DFT results

Q: What does BEEF-vdW give for Pb₃Ge₅ [Pmm2]?
A: The density of states within about 0.4 eV of the Fermi level is 0.250 states/eV per atom.

Q: What does HSE06 hybrid DFT give for Ni₅AuSn₆ [R3̄] (ε_biax = -1.5% in the (0001) plane)?
A: The density of states within about 0.4 eV of the Fermi level is 0.364 states/eV per atom, the energy relative to the unstrained cell is 3.731 meV/atom and the mean in-plane stress, positive in tension is -1.888 GPa.

Q: What does r2SCAN meta-GGA give for Co5Al3 [Im-3m]?
A: The density of states within about 0.4 eV of the Fermi level is 0.358 states/eV per atom, the spin polarisation near the Fermi level is 8.41 % and the largest spin moment on one atom is 2.196 μB.

Q: What does HSE06+D3(BJ) give for TaPt₂S₃Te₃ [Cm]?
A: The density of states within about 0.4 eV of the Fermi level is 0.298 states/eV per atom.

Task: estimate the DFT (PBEsol) result for Pb₂SiGeC₂ [P3m1].
Answer: density of states within about 0.4 eV of the Fermi level 0.260 states/eV per atom, shear modulus (Hill average) 24.62 GPa, Young's modulus (Hill average) 65.13 GPa, elastic constant C11 161.7 GPa, elastic constant C12 54.46 GPa and elastic constant C13 15.48 GPa

Task: estimate the HSEsol result for TiRh₂Al₃ [P4/mmm].
Answer: density of states within about 0.4 eV of the Fermi level 0.314 states/eV per atom

Task: estimate the rVV10 result for Ta₃MnS₈ [R3̄m].
Answer: density of states within about 0.4 eV of the Fermi level 0.531 states/eV per atom, spin polarisation near the Fermi level -16.91 %, shear modulus (Hill average) 21.08 GPa, Young's modulus (Hill average) 54.03 GPa, elastic constant C11 125.4 GPa and elastic constant C12 18.38 GPa

Task: estimate the DFT (PBEsol) result for ZrTa₂SiC₂ [P6₃mc].
Answer: density of states within about 0.4 eV of the Fermi level 0.363 states/eV per atom, shear modulus (Hill average) 127.6 GPa, Young's modulus (Hill average) 322.8 GPa, elastic constant C11 360.2 GPa, elastic constant C12 123.8 GPa and elastic constant C13 186.8 GPa

Q: What does DFT-LDA give for Sc₂ZrPt₃ [Immm]?
A: The density of states within about 0.4 eV of the Fermi level is 0.525 states/eV per atom.

Q: What does DFT (PBEsol) give for Al₄P₃N [Pm3̄m]?
A: The density of states within about 0.4 eV of the Fermi level is 0.259 states/eV per atom, the shear modulus (Hill average) is 72.57 GPa, the Young's modulus (Hill average) is 182.2 GPa, the highest zone-centre vibration of the computed cell is 411.7 cm⁻¹, the Poisson's ratio (Hill average) is 0.256 and the longitudinal speed of sound in a polycrystal is 8.403 km/s.

Task: estimate the optB88-vdW result for Pd₂InF₈ [C2/m] (-1% strain applied along the [010] axis).
Answer: density of states within about 0.4 eV of the Fermi level 0.241 states/eV per atom

Task: estimate the AM05 result for Mg6NiPtPd4 [I4/mmm] (+1.6% uniaxial strain along [001], other dimensions held).
Answer: density of states within about 0.4 eV of the Fermi level 0.314 states/eV per atom

Q: What does HSE06 hybrid DFT give for Ca2MnNi2 [C2/m]?
A: The density of states within about 0.4 eV of the Fermi level is 0.372 states/eV per atom and the largest spin moment on one atom is 4.361 μB.

Q: What does r2SCAN meta-GGA give for CoNiB [Fmmm]?
A: The density of states within about 0.4 eV of the Fermi level is 0.766 states/eV per atom, the spin polarisation near the Fermi level is -48.53 % and the largest spin moment on one atom is 1.442 μB.

Task: estimate the HSE06 hybrid DFT result for BaCa₄Mg [P4/mmm].
Answer: density of states within about 0.4 eV of the Fermi level 0.877 states/eV per atom

Q: What does SOGGA give for SrInO₃ [Pm3̄m]?
A: The density of states within about 0.4 eV of the Fermi level is 0.736 states/eV per atom and the highest zone-centre vibration of the computed cell is 707.0 cm⁻¹.

Task: estimate the DFT (PBEsol) result for TiTaNbC₃ [P4mm] (cell parameters taken from VTaNbC₃).
Answer: density of states within about 0.4 eV of the Fermi level 0.302 states/eV per atom

Q: What does DFT (PBEsol) give for TaNbW₂Mo₈ [P1̄] (ε_biax = +2.4% in the (100) plane)?
A: The density of states within about 0.4 eV of the Fermi level is 0.518 states/eV per atom and the mean in-plane stress, positive in tension is 9.750 GPa.

Task: estimate the WC result for Nb₅Re [P4/mmm].
Answer: density of states within about 0.4 eV of the Fermi level 0.924 states/eV per atom

Q: What does AM05 give for CdTe₅ [P2/m]?
A: The density of states within about 0.4 eV of the Fermi level is 0.450 states/eV per atom.

Task: estimate the r2SCAN meta-GGA result for Ru₄Hf₃Si [Im3̄m].
Answer: density of states within about 0.4 eV of the Fermi level 0.135 states/eV per atom, shear modulus (Hill average) 119.2 GPa, Young's modulus (Hill average) 304.2 GPa, highest zone-centre vibration of the computed cell 237.9 cm⁻¹, energy of mixing from RuSi and RuHf in the Pm-3m structure -7.450 meV/atom and Poisson's ratio (Hill average) 0.276

Task: estimate the r²SCAN+rVV10 result for Zr₃TiPb₂O₄ [Amm2].
Answer: density of states within about 0.4 eV of the Fermi level 0.380 states/eV per atom, spin polarisation near the Fermi level 28.98 %, largest spin moment on one atom 1.058 μB and energy of mixing from Zr2PbO2 and Ti2PbO2 in the I4/mmm structure -4.147 meV/atom

Task: estimate the WC result for Au10ZnAg [C2/m].
Answer: density of states within about 0.4 eV of the Fermi level 0.287 states/eV per atom

Q: What does MS-PBEl give for Y₄Hf₃ZrPb₄ [C2/m]?
A: The density of states within about 0.4 eV of the Fermi level is 1.125 states/eV per atom.